First-principles data

Within ωB97M-V//r²SCAN+rVV10, H2O on fluorinated m-HfO2(001) (7.6 bridging F/nm²) (molecular adsorption, coverage 0.95 nm⁻²) (remark: not checked against measurements; one of several forms of this termination; the surface is metastable, as it has a lower form) is found to have an Ead (negative values indicate attraction to the surface) of -1.35 eV.
Within r²SCAN with semicore states, an In atom (bonded to 6 O at 2.13 to 2.36 Å) in amorphous InGaZnO4 generated with a cooling rate of 270 K/ps (quenched structure 7, no defects) (remark: such values missed their lab check, which had only other elements; a learned potential made the glass) is found to have a C_Q(¹¹⁵In) of -211 MHz.
the clean GaAs(110) surface with an adsorbed Au_3 cluster (minimum-energy piled-up or vertical arrangement) was studied in r²SCAN+rVV10, where its smallest Au-Au separation within the cluster equals 2.56 Å, its shortest bond length to surface As equals 2.45 Å, its net Bader charge of the cluster equals -0.40 e, its μ_spin(cluster), Hirshfeld equals 0.4 μ_B and its adhesion energy relative to the free cluster frozen in its supported geometry (positive = bound) equals 3.61 eV.
host O atom near the interface of a-SiO2 on a-InGaZnO4 (2.2 Å into the amorphous InGaZnO4 from interface 2, total charge +1, reaction: O-H → H on another O, sought towards the channel's middle) was studied in r²SCAN (remark: one path at one site in one model; the products have a lower arrangement; only H's modes are counted; not checked against measurements), where its forward-barrier shift from zero-point motion with hydrogen equals -0.141 eV, its ZPE(TS) − ZPE(initial state), D isotope equals -0.099 eV, its zero-point energy correction to the reverse barrier for hydrogen equals -0.141 eV, its zero-point energy correction to the reverse barrier for deuterium equals -0.100 eV, its ZPE correction to the reaction energy (H) equals 0.000 eV and its zero-point vibrational energy (ZPVE) correction to the energy of reaction, deuterium case equals 0.000 eV.
Within r²SCAN+rVV10, a free-standing (100) film of 6 cation layers cut from monoclinic (P21/c) ZrO2 (with 3 H2O taken up on each face per 28 Å² cell) (remark: not checked against measurements; some molecules are loosely bound and turn easily; sensitive to the arrangement of H) is found to have an absolute vacuum-level difference between the two surfaces of 0.02 eV and an ionisation energy minus that of the adsorbate-free film (taken from the bulk valence band edge, mean of both sides) of -1.24 eV.
The (201) surface of hafnium monosilicide (space group #62) (outer planes as cut: Si/HfSi/Hf/Hf at depths of 0.0/0.6/1.2/1.4 Å, axes: 6.9 × 3.8 × 5.2 Å) was studied in r²SCAN+rVV10//rev-vdW-DF2 (remark: not checked against measurements), where its surface formation energy equals 2.65 J m-2.
Dicarbonyl(methylcyclopentadienyl)(nitrosyl)molybdenum adsorbed on a full inhibitor layer of acetylacetone (enol) (bound by Hacac + NH2* → C5H7O2* + NH3; 3.4 per nm²), less one molecule per cell, on amorphous Si3N4 with 4.3×10¹⁴ cm⁻² NH2 and 4.3×10¹⁴ cm⁻² NH (slab cell with a surface area of 1.16 nm²) was studied in ωB97M-V//r²SCAN+rVV10 (remark: not checked against measurements; one patch of a glass that a learned potential made; the slab has a lower form), where its non-dissociative adsorption energy (negative if bound) equals -0.94 eV.
An In atom (bonded to 5 O; 2.65 Å from the defect) at interstitial H (charge +1; as a hydroxyl; nearest metals Zn at 2.3 Å, In at 2.6 Å, In at 2.8 Å, Ga at 2.8 Å and Zn at 3.3 Å) in a-In–Ga–Zn–O with cation ratio In:Ga:Zn = 1:1:2 was studied in HSE06 on r²SCAN geometries (remark: such values missed their lab check, which had only other elements; a learned potential made the glass), where its C_Q(¹¹⁵In) equals 241 MHz.